B3N2P (C222, No. 21), S_N (site 3 of 3), substituted fraction x = 1/8 by DFT-PBEsol -> substitution energy 3.52 eV
EuIrSn2 (Cmcm), (001) surface, 15.0 Å film by HISS -> calculated band gap 0.00 eV
Pd8Al2Sb (C2/m), (100) surface, 19.8 Å film by BEEF-vdW -> density of states within about 0.2 eV of the Fermi level 0.422 states/eV per atom
Bi2Ir (C2/m, No. 12), (110) surface, slab thickness = 7.8 Å by vdW-DF (remark: doubtful: it includes the strain energy of another functional's geometry) -> surface energy 0.83 J/m²
MgZr3Pd12 (P4/mmm) by DFT-PBEsol -> density of states within about 0.4 eV of the Fermi level 0.410 states/eV per atom
Ag2SrTe2 (P-3m1, No. 164), (10-11) surface, slab thickness = 7.1 Å by DFT-HSE06 -> electron affinity 2.80 eV
HgCd3Te4 (Pmm2, No. 25), neutral Cd_Hg, relative to the pure elements, supercell of 32 atoms by PBEsol+D3(BJ) (remark: doubtful: it includes the strain energy of another functional's geometry) -> formation energy -0.39 eV
Al6C3N2 (R-3m, No. 166), Ti_Al (next to 1 N), substituted fraction x = 1/24 by DFT-PBEsol (remark: doubtful) -> substitution energy 0.02 eV